Calculated properties

* Ra3GaN3 (P6_3/m, #176), temperature: 300: DFT (r2SCAN) (remark: without scattering by electrons) r2SCAN Boltzmann-transport lattice thermal conductivity κl along the best-conducting direction at 300 K 2.83 W/mK, average lattice thermal conductivity κL at 300 K without isotope scattering (Boltzmann transport equation, r2SCAN) 1.85 W/mK, a-axis lattice thermal conductivity at 300 K (r2SCAN, phonon BTE) 1.35 W/mK, b-axis lattice thermal conductivity at 300 K from the Boltzmann transport equation with r2SCAN 1.35 W/mK, lattice thermal conductivity κL in the c direction at 300 K from the phonon BTE with the r2SCAN functional 2.83 W/mK
* Cu9Be4AuSi4B2S20 (I-4, #82): DFT (r2SCAN) r2SCAN Boltzmann-transport lattice thermal conductivity κl along the best-conducting direction at 300 K 1.26 W/mK
* AgCu2VSe4 (P-42m), temperature: 300: DFT (r2SCAN) r2SCAN Boltzmann-transport lattice thermal conductivity κl along the best-conducting direction at 300 K 4.04 W/mK, average lattice thermal conductivity κL at 300 K without isotope scattering (Boltzmann transport equation, r2SCAN) 3.59 W/mK, four-phonon scattering rate of heat-carrying phonons normalized to their total rate at 300 K (Boltzmann equation, r2SCAN functional) 17.4 %, mean free path above which phonons carry half of the heat at 300 K (Boltzmann transport, r²SCAN) 103.3 nm, a-axis lattice thermal conductivity at 300 K (r2SCAN, phonon BTE) 4.04 W/mK, b-axis lattice thermal conductivity at 300 K from the Boltzmann transport equation with r2SCAN 4.04 W/mK
* GaSbO4 (Cmmm, #65), temperature: 300: DFT (r2SCAN) r2SCAN Boltzmann-transport lattice thermal conductivity κl along the best-conducting direction at 300 K 44.62 W/mK, average lattice thermal conductivity κL at 300 K without isotope scattering (Boltzmann transport equation, r2SCAN) 33.53 W/mK, four-phonon scattering rate of heat-carrying phonons normalized to their total rate at 300 K (Boltzmann equation, r2SCAN functional) 4.1 %, mean free path above which phonons carry half of the heat at 300 K (Boltzmann transport, r²SCAN) 60.5 nm, a-axis lattice thermal conductivity at 300 K (r2SCAN, phonon BTE) 18.87 W/mK, b-axis lattice thermal conductivity at 300 K from the Boltzmann transport equation with r2SCAN 35.82 W/mK
* TlCu3In6SiTe13 (P1), temperature: 300: DFT (r2SCAN) r2SCAN Boltzmann-transport lattice thermal conductivity κl along the best-conducting direction at 300 K 0.29 W/mK, average lattice thermal conductivity κL at 300 K without isotope scattering (Boltzmann transport equation, r2SCAN) 0.27 W/mK, four-phonon scattering rate of heat-carrying phonons normalized to their total rate at 300 K (Boltzmann equation, r2SCAN functional) 23.3 %, mean free path above which phonons carry half of the heat at 300 K (Boltzmann transport, r²SCAN) 7.9 nm, a-axis lattice thermal conductivity at 300 K (r2SCAN, phonon BTE) 0.29 W/mK, b-axis lattice thermal conductivity at 300 K from the Boltzmann transport equation with r2SCAN 0.29 W/mK
* Mg7Ge2Bi2 (P-4m2): DFT (r2SCAN) r2SCAN Boltzmann-transport lattice thermal conductivity κl along the best-conducting direction at 300 K 2.94 W/mK
* CuAu-ordered GaAlN2 (P-4m2, #115), temperature: 300: DFT (r2SCAN) r2SCAN Boltzmann-transport lattice thermal conductivity κl along the best-conducting direction at 300 K 158.58 W/mK, average lattice thermal conductivity κL at 300 K without isotope scattering (Boltzmann transport equation, r2SCAN) 154.87 W/mK, four-phonon scattering rate of heat-carrying phonons normalized to their total rate at 300 K (Boltzmann equation, r2SCAN functional) 2.0 %, mean free path above which phonons carry half of the heat at 300 K (Boltzmann transport, r²SCAN) 326.1 nm, a-axis lattice thermal conductivity at 300 K (r2SCAN, phonon BTE) 158.58 W/mK, b-axis lattice thermal conductivity at 300 K from the Boltzmann transport equation with r2SCAN 158.58 W/mK
* WSeS (P-6m2, #187), temperature: 300: r²SCAN+rVV10 r2SCAN Boltzmann-transport lattice thermal conductivity κl along the best-conducting direction at 300 K 108.07 W/mK, average lattice thermal conductivity κL at 300 K without isotope scattering (Boltzmann transport equation, r2SCAN) 88.76 W/mK, four-phonon scattering rate of heat-carrying phonons normalized to their total rate at 300 K (Boltzmann equation, r2SCAN functional) 3.8 %, mean free path above which phonons carry half of the heat at 300 K (Boltzmann transport, r²SCAN) 287.7 nm, a-axis lattice thermal conductivity at 300 K (r2SCAN, phonon BTE) 108.07 W/mK, b-axis lattice thermal conductivity at 300 K from the Boltzmann transport equation with r2SCAN 108.07 W/mK
* BeGa2GeN4 (Pmn2_1, #31): DFT (r2SCAN) r2SCAN Boltzmann-transport lattice thermal conductivity κl along the best-conducting direction at 300 K 67.53 W/mK, lattice thermal conductivity enhancement on isotopic purification at 300 K (r2SCAN) 12.6 %
* elpasolite Cs2NaYF6 (Fm-3m), temperature: 300: DFT (r2SCAN) r2SCAN Boltzmann-transport lattice thermal conductivity κl along the best-conducting direction at 300 K 1.00 W/mK, average lattice thermal conductivity κL at 300 K without isotope scattering (Boltzmann transport equation, r2SCAN) 1.00 W/mK, four-phonon scattering rate of heat-carrying phonons normalized to their total rate at 300 K (Boltzmann equation, r2SCAN functional) 17.0 %, mean free path above which phonons carry half of the heat at 300 K (Boltzmann transport, r²SCAN) 10.3 nm, a-axis lattice thermal conductivity at 300 K (r2SCAN, phonon BTE) 1.00 W/mK, b-axis lattice thermal conductivity at 300 K from the Boltzmann transport equation with r2SCAN 1.00 W/mK
* Li2CuTaS4 (P-42m), temperature: 300: DFT (r2SCAN) r2SCAN Boltzmann-transport lattice thermal conductivity κl along the best-conducting direction at 300 K 7.80 W/mK, average lattice thermal conductivity κL at 300 K without isotope scattering (Boltzmann transport equation, r2SCAN) 4.28 W/mK, four-phonon scattering rate of heat-carrying phonons normalized to their total rate at 300 K (Boltzmann equation, r2SCAN functional) 19.9 %, mean free path above which phonons carry half of the heat at 300 K (Boltzmann transport, r²SCAN) 49.9 nm, a-axis lattice thermal conductivity at 300 K (r2SCAN, phonon BTE) 2.50 W/mK, b-axis lattice thermal conductivity at 300 K from the Boltzmann transport equation with r2SCAN 2.50 W/mK
* tetragonal TlInSe2, temperature: 300: r²SCAN+rVV10 r2SCAN Boltzmann-transport lattice thermal conductivity κl along the best-conducting direction at 300 K 1.49 W/mK, average lattice thermal conductivity κL at 300 K without isotope scattering (Boltzmann transport equation, r2SCAN) 0.75 W/mK, four-phonon scattering rate of heat-carrying phonons normalized to their total rate at 300 K (Boltzmann equation, r2SCAN functional) 31.8 %, mean free path above which phonons carry half of the heat at 300 K (Boltzmann transport, r²SCAN) 4.2 nm, a-axis lattice thermal conductivity at 300 K (r2SCAN, phonon BTE) 0.38 W/mK, b-axis lattice thermal conductivity at 300 K from the Boltzmann transport equation with r2SCAN 0.38 W/mK
* MgPtO3 (R-3), temperature: 300: DFT (r2SCAN) r2SCAN Boltzmann-transport lattice thermal conductivity κl along the best-conducting direction at 300 K 24.77 W/mK, average lattice thermal conductivity κL at 300 K without isotope scattering (Boltzmann transport equation, r2SCAN) 21.31 W/mK, four-phonon scattering rate of heat-carrying phonons normalized to their total rate at 300 K (Boltzmann equation, r2SCAN functional) 4.4 %, mean free path above which phonons carry half of the heat at 300 K (Boltzmann transport, r²SCAN) 73.3 nm, a-axis lattice thermal conductivity at 300 K (r2SCAN, phonon BTE) 24.77 W/mK, b-axis lattice thermal conductivity at 300 K from the Boltzmann transport equation with r2SCAN 24.77 W/mK
* AlGe2AsO8 (Immm), temperature: 300, grain: 20: DFT (r2SCAN) r2SCAN Boltzmann-transport lattice thermal conductivity κl along the best-conducting direction at 300 K 39.42 W/mK, average lattice thermal conductivity κL at 300 K without isotope scattering (Boltzmann transport equation, r2SCAN) 33.24 W/mK, four-phonon scattering rate of heat-carrying phonons normalized to their total rate at 300 K (Boltzmann equation, r2SCAN functional) 2.3 %, mean free path above which phonons carry half of the heat at 300 K (Boltzmann transport, r²SCAN) 74.4 nm, a-axis lattice thermal conductivity at 300 K (r2SCAN, phonon BTE) 28.27 W/mK, b-axis lattice thermal conductivity at 300 K from the Boltzmann transport equation with r2SCAN 29.56 W/mK
* Cs2LiBi (P63/mmc), temperature: 300: r²SCAN+rVV10 r2SCAN Boltzmann-transport lattice thermal conductivity κl along the best-conducting direction at 300 K 0.69 W/mK, average lattice thermal conductivity κL at 300 K without isotope scattering (Boltzmann transport equation, r2SCAN) 0.50 W/mK, four-phonon scattering rate of heat-carrying phonons normalized to their total rate at 300 K (Boltzmann equation, r2SCAN functional) 20.5 %, mean free path above which phonons carry half of the heat at 300 K (Boltzmann transport, r²SCAN) 3.6 nm, a-axis lattice thermal conductivity at 300 K (r2SCAN, phonon BTE) 0.40 W/mK, b-axis lattice thermal conductivity at 300 K from the Boltzmann transport equation with r2SCAN 0.40 W/mK
* B3As2P (I-4m2, #119), temperature: 300: DFT (r2SCAN) r2SCAN Boltzmann-transport lattice thermal conductivity κl along the best-conducting direction at 300 K 437.05 W/mK, average lattice thermal conductivity κL at 300 K without isotope scattering (Boltzmann transport equation, r2SCAN) 386.52 W/mK, four-phonon scattering rate of heat-carrying phonons normalized to their total rate at 300 K (Boltzmann equation, r2SCAN functional) 6.5 %, mean free path above which phonons carry half of the heat at 300 K (Boltzmann transport, r²SCAN) 589.3 nm, a-axis lattice thermal conductivity at 300 K (r2SCAN, phonon BTE) 437.05 W/mK, b-axis lattice thermal conductivity at 300 K from the Boltzmann transport equation with r2SCAN 437.05 W/mK